DFT results

| Crystal | Symmetry | Functional | Result |
|---|---|---|---|
| MgZnS2 | Cm | DFT-r2SCAN | electron Frohlich coupling 0.745; electron polaron binding 35 meV; electron polaron mass 0.28 m_e; hole Frohlich coupling 1.74; hole polaron binding 83 meV; hole polaron mass 2.2 m_e |
| BaLa2S4 | I-42d | r2SCAN+rVV10 and r2SCAN | electron Frohlich coupling 1.65; electron polaron binding 57 meV; electron polaron mass 0.87 m_e; mean longitudinal polar phonon 34 meV |
| Ca2MgSi2O7 (dicalcium magnesium disilicate) | P2_1/c | DFT-r2SCAN | electron Frohlich coupling 3.20; electron polaron binding 175 meV; electron polaron mass 0.93 m_e; hole Frohlich coupling 9.19; mean longitudinal polar phonon 52 meV |
| Zr2TiSnO8 | P2 | DFT-r2SCAN | electron Frohlich coupling 3.63; electron polaron binding 310 meV; electron polaron mass 7.0 m_e; mean longitudinal polar phonon 81 meV |
| Na2S4O6·2H2O | C2 | DFT-r2SCAN | electron Frohlich coupling 6.37; mean longitudinal polar phonon 47 meV |
| ZrO(SeO4) | C2/c | DFT-r2SCAN | electron Frohlich coupling 4.19; electron polaron binding 248 meV; mean longitudinal polar phonon 54 meV |
| AgScO2 | P63/mmc | DFT-r2SCAN | electron Frohlich coupling 1.24; electron polaron binding 88 meV; electron polaron mass 0.79 m_e; hole Frohlich coupling 2.35; hole polaron binding 171 meV; mean longitudinal polar phonon 70 meV |
| In2TiO5 (indium titanate) | Pnma | DFT-r2SCAN | electron Frohlich coupling 1.25; electron polaron binding 92 meV; electron polaron mass 0.40 m_e; mean longitudinal polar phonon 72 meV |
| SmSbO4 (samarium orthoantimonate) | P2_1/c | DFT-r2SCAN | electron Frohlich coupling 1.97; electron polaron binding 125 meV; electron polaron mass 0.77 m_e; hole Frohlich coupling 7.64; mean longitudinal polar phonon 62 meV |
| Rb6Te2O9 | C2/c | DFT-r2SCAN | electron Frohlich coupling 5.02; electron polaron binding 153 meV; electron polaron mass 3.0 m_e; hole Frohlich coupling 19.8; mean longitudinal polar phonon 28 meV |
| GeI2 (germanium diiodide) | P6_3mc | r2SCAN+rVV10 and r2SCAN | electron Frohlich coupling 1.77; electron polaron binding 31 meV; electron polaron mass 0.46 m_e; hole Frohlich coupling 3.59; hole polaron binding 67 meV; hole polaron mass 3.6 m_e |
| Ca5Sb3F | I4/mcm | r2SCAN+rVV10 and r2SCAN | electron Frohlich coupling 1.27; electron polaron binding 30 meV; electron polaron mass 0.83 m_e; hole Frohlich coupling 0.879; hole polaron binding 21 meV; hole polaron mass 0.39 m_e |
| ScSnNbO6 | P42nm | DFT-r2SCAN | electron Frohlich coupling 2.48; electron polaron binding 216 meV; electron polaron mass 2.0 m_e; hole Frohlich coupling 2.99; hole polaron binding 263 meV; hole polaron mass 3.5 m_e |
| Lu15YO24 | C2 | DFT-r2SCAN | electron Frohlich coupling 1.68; electron polaron binding 121 meV; electron polaron mass 0.62 m_e; hole Frohlich coupling 4.40; hole polaron binding 329 meV; hole polaron mass 10 m_e |
| ScGa2AlO6 | C2/c | DFT-r2SCAN | electron Frohlich coupling 1.58; electron polaron binding 128 meV; electron polaron mass 0.53 m_e; hole Frohlich coupling 4.10; hole polaron binding 345 meV; mean longitudinal polar phonon 79 meV |
| Sb2TeSe2 | R-3m | r2SCAN+rVV10 and r2SCAN | electron Frohlich coupling 0.310; electron polaron binding 5.4 meV; electron polaron mass 0.12 m_e; hole Frohlich coupling 0.498; hole polaron binding 8.6 meV; hole polaron mass 0.32 m_e |